Computed values

Crystal & Symmetry & System & Theory & Remark & Result \\
\hline
Si (silicon) & - & vanadium interstitial defect, charge +1, spin 2, about D2d symmetry, nucleus: Si with 4 Si at 2.33 to 2.35 Å, 4.81 Å from the atom with the most spin, mean of 4 alike & DD-PBE0 on HSE06 geometries & the ground state is unsure; the isotropic part lacks core polarization & isotropic hyperfine interaction with the ²⁹Si nucleus -5.21 MHz; axial spin-dipolar term b of the ²⁹Si A-tensor (A∥ = a$_{iso}$ + 2b) -0.40 MHz \\
Al$_{3}$Zr$_{3}$C$_{5}$ & P6$_{3}$/mmc & r2SCAN structure & r2SCAN meta-GGA & - & ρλ along the a axis at constant λ 22.4 ×10⁻¹⁶ Ω m²; ρ₀λ product along c (constant mean free path approximation) 1370 ×10⁻¹⁶ Ω m²; ratio λ/⟨σ⟩ of mean free path to direction-averaged conductivity (constant λ) 33.3 ×10⁻¹⁶ Ω m² \\
InGaZnO$_{4}$ quenched into the amorphous state at 3 K ps⁻¹ & - & Ga atom (bonded to 5 O; 3.11 Å from the defect) at interstitial H (charge -1; as H on metal; nearest metals Zn at 1.7 Å, In at 2.0 Å, Ga at 2.4 Å, Zn at 3.0 Å and Ga at 3.1 Å) & r2SCAN meta-GGA & such values missed their lab check; a learned potential made the glass; usually not the lowest form at this charge & ⁷¹Ga C_Q 13.4 MHz; η$_{Q}$ 0.23 \\
In-Ga-Zn oxide (amorphous, 3:1:1 metal atomic ratio) & - & O atom (bonded to 2 In, 1 Ga and 1 Zn; 3.49 Å from the defect) at an O vacancy holding two H (charge +2; as one H on metal and a hydroxyl; the missing O was bonded to 3 In; nearest metals In at 1.8 Å, In at 2.5 Å, In at 2.7 Å, Zn at 3.3 Å and In at 3.5 Å) & HSE06 on r2SCAN geometries & such values missed their lab check; a learned potential made the glass; the sign means little, as η is near 1 & ¹⁷O quadrupolar coupling constant C_Q 2.48 MHz \\
amorphous silicon oxyfluoride (SiOF) whose F atomic fraction is 7% (represented by Si$_{36}$F$_{8}$O$_{68}$) & - & reaction Si-O + NH3 → Si-NH2 + H-O of one molecule with one Si-O bond, mean over 3 typical bonds & PBE0-D3(BJ) on r2SCAN+rVV10 geometries & barely checked against measurements; the glass is a bond-switching model; probably about 0.2 eV too low, to judge by coupled cluster on molecules; at some sites it includes the molecule's move from another atom, where it may react more easily & transition-state energy above the molecule's lowest state beside the bond 1.85 eV \\
a-Si$_{3}$N$_{4}$ with 4.3 NH$_{2}$/nm² and 4.3 NH/nm² & - & C atom (in C2H4; bonded to 2 H and C, and to Si of the surface) of reacted C2H4 (inserted into a surface Si-N bond), coverage 0.86 per nm² & HSE06 ΔSCF on r2SCAN+rVV10 geometries & its lab check passed, but had no case like this; one small patch, and a learned potential made the glass; the surface is metastable, as it has a lower form; other products may be lower & C 1s core-electron binding energy (CEBE) from the adsorbate-free substrate's vacuum level on a scale anchored to one measured line 287.97 eV \\
W (tungsten) & Im-3m & in uniaxial strain normal to (111), lateral lattice held & r2SCAN meta-GGA & - & true stress σ at a tensile strain of 36% 53.4 GPa; true stress σ at a tensile strain of 39% 52.4 GPa \\
GaN (gallium nitride) & - & Ge$_{\mathrm{Ga}}$-F$_{\mathrm{N}}$ pair, charge +1 & r2SCAN meta-GGA & - & Bader charge on a single Ga atom at 2.3 Å from the defect centre 1.62 e; mean Bader charge on 2 Ga atoms at 2.4 Å from the defect centre 1.64 e; mean Bader charge on 2 N atoms at 2.8 Å from the defect centre -1.60 e; Bader charge on a single N atom at 2.9 Å from the defect centre -1.60 e; Bader charge on a single N atom at 3.1 Å from the defect centre -1.60 e; Bader charge on a single Ga atom at 3.1 Å from the defect centre 1.62 e \\